Simulation summary

beta-Si₃N₄, P_Si–Ti_Si complex, charge state +1, C1 symmetry by PBEsol at r2SCAN's lattice → mean P–N distance (defect P to 4 N neighbours) 1.651 Å
wurtzite GaN (space group P63mc), P on Ga's site, charge +2, C3v symmetry by r2SCAN → mean P–N distance (defect P to 4 N neighbours) 1.696 Å, total spin magnetic moment 0 μB